[DFT (PBEsol)] intermetallic GdNiGa₄ in P2₁/m, Zr on the Gd site, 1 in 4: density of states within about 0.4 eV of the Fermi level = 0.391 states/eV per atom, spin polarisation near the Fermi level = -18.51 %, net spin moment of the cell = 20.93 μB, largest spin moment on one atom = 6.904 μB
[DFT (PBEsol)] MnCo2Sn in Fm-3m, Cd substituting for Sn, 12.5% Cd (remark: doubtful): density of states within about 0.4 eV of the Fermi level = 0.545 states/eV per atom, spin polarisation near the Fermi level = 41.25 %
[HSE03] Cr₃GeC in Cmcm: density of states within about 0.4 eV of the Fermi level = 0.399 states/eV per atom, spin polarisation near the Fermi level = -1.89 %, largest spin moment on one atom = 2.531 μB
[DFT (r2SCAN)] Ba₂AgB₂O₆ in C2/m, Ge on the B site, 1 in 6 (remark: doubtful: the average over energy may be far from the value at the Fermi level itself, and can even change the other way): density of states within about 0.4 eV of the Fermi level = 0.126 states/eV per atom
[HSEsol] intermetallic Sr₃Pt₄Zn₄ in I4̄2m, neutral vacancy on the Zn sublattice, 33-atom cell: density of states within about 0.4 eV of the Fermi level = 0.311 states/eV per atom
[DFT (PBEsol)] ScZrAuZn in P4mm, Mn substituting for Zr, 1 in 8: density of states within about 0.4 eV of the Fermi level = 0.840 states/eV per atom, spin polarisation near the Fermi level = -3.19 %, net spin moment of the cell = 4.09 μB, largest spin moment on one atom = 3.875 μB
[hybrid DFT (HSE06)] intermetallic Ti₂PtPdIn₂ in P6̄m2, Zn on the In site (next to 3 Pd, 2 Pt and 6 Ti), 1 in 12: density of states within about 0.4 eV of the Fermi level = 0.461 states/eV per atom
[r²SCAN+SOC] Ti2WAl in Fm-3m, Nb substituting for Ti, 1 in 16: density of states within about 0.4 eV of the Fermi level = 0.585 states/eV per atom
[MS0] intermetallic RhAl₃ in P4₂/mnm, neutral antisite Rh on the Al sublattice (8-fold site), 32-atom cell: density of states within about 0.4 eV of the Fermi level = 0.228 states/eV per atom
[r²SCAN+rVV10] Mo4NiCuAl10 in Pmmm, neutral Mo vacancy (site 2 of 3), 32-atom cell: density of states within about 0.4 eV of the Fermi level = 0.350 states/eV per atom
[hybrid DFT (HSE06)] Hf4NbC2N3 in Cm: density of states within about 0.4 eV of the Fermi level = 0.226 states/eV per atom
[DFT (r2SCAN)] Y4Ir3Au in P4/mmm, Ta substituting for Y (13-fold site), 25% Ta: density of states within about 0.4 eV of the Fermi level = 0.574 states/eV per atom
[DFT (PBEsol)] La8Sb3As2S3 in C2/m: density of states within about 0.4 eV of the Fermi level = 0.382 states/eV per atom, shear modulus (Hill average) = 38.55 GPa, Young's modulus (Hill average) = 97.54 GPa, energy of mixing from La8As5S3 and La8Sb5S3 in the R-3m structure = 32.53 meV/atom, Poisson's ratio (Hill average) = 0.265, longitudinal speed of sound in a polycrystal = 4.426 km/s
[SOGGA] strontium copper oxide (Sr₂Cu₃O₅) in Cmmm: density of states within about 0.4 eV of the Fermi level = 0.274 states/eV per atom
[hybrid DFT (HSE06)] intermetallic Hf₂PdAl₃ in P6₃/mmc, neutral antisite Pd on the Al sublattice, 36-atom cell: density of states within about 0.4 eV of the Fermi level = 0.606 states/eV per atom
[optB86b-vdW] Ru3CoAl4 in P4/mmm: density of states within about 0.4 eV of the Fermi level = 0.699 states/eV per atom
[DFT (r2SCAN)] La₈Ge₃Se₅ in R3̄m, neutral vacancy on the Se sublattice (site 3 of 3), 32-atom cell: density of states within about 0.4 eV of the Fermi level = 0.395 states/eV per atom
[BEEF-vdW] intermetallic TaRu₂Rh in P4/mmm, neutral antisite Rh on the Ta sublattice, 32-atom cell: density of states within about 0.4 eV of the Fermi level = 0.974 states/eV per atom
[DFT-LDA] ScTiN in Pnma: density of states within about 0.4 eV of the Fermi level = 0.820 states/eV per atom
[HISS] intermetallic TaNb₃Ru in Cm: density of states within about 0.4 eV of the Fermi level = 0.554 states/eV per atom
[SG4] In5AlN5As in P1, Zn substituting for In (site 3 of 5), 1 in 10: density of states within about 0.4 eV of the Fermi level = 0.058 states/eV per atom
[r²SCAN+D3(BJ)] hafnium titanium vanadium telluride (Hf₂TiVTe₈) in C2/m: density of states within about 0.4 eV of the Fermi level = 0.368 states/eV per atom, spin polarisation near the Fermi level = 40.04 %, largest spin moment on one atom = 1.781 μB
[DFT (r2SCAN)] Zr₄C₂NO in R3̄m: density of states within about 0.4 eV of the Fermi level = 0.288 states/eV per atom
[SCAN+rVV10] Zr₅Te₂S₂ in C2/m: density of states within about 0.4 eV of the Fermi level = 0.598 states/eV per atom
[DFT (PBEsol)] barium scandium phosphide (BaScP) in P4/nmm, neutral antisite Sc on the Ba sublattice, 24-atom cell: density of states within about 0.4 eV of the Fermi level = 1.062 states/eV per atom
[r²SCAN+SOC] Y₂PTe in R3̄m, neutral Y self-interstitial, 28-atom cell: density of states within about 0.4 eV of the Fermi level = 0.391 states/eV per atom
[DFT-LDA] scandium ruthenium germanide (Sc₄Ru₇Ge₆) in Im3̄m: density of states within about 0.4 eV of the Fermi level = 0.766 states/eV per atom
[DFT (PBEsol)] calcium platinum boride (CaPt₃B) in P4mm, O on the B site, 1 in 8: density of states within about 0.4 eV of the Fermi level = 0.375 states/eV per atom
[SCAN] MgZrRhNi in F-43m, neutral Zr-on-Mg antisite, 32-atom cell: density of states within about 0.4 eV of the Fermi level = 0.644 states/eV per atom
[HSE12s] intermetallic PdPt₃Cu₄ in Im3̄m (remark: doubtful: the average over energy may be far from the value at the Fermi level itself, and can even change the other way): density of states within about 0.4 eV of the Fermi level = 0.574 states/eV per atom
[rMS-RPBEl] tantalum niobium phosphide (Ta₃Nb₅P₈) in Cm, neutral vacancy on the P sublattice (site 4 of 8), 32-atom cell: density of states within about 0.4 eV of the Fermi level = 0.325 states/eV per atom
[hybrid DFT (HSE06)] TaWMo3N5 in P3m1: density of states within about 0.4 eV of the Fermi level = 0.407 states/eV per atom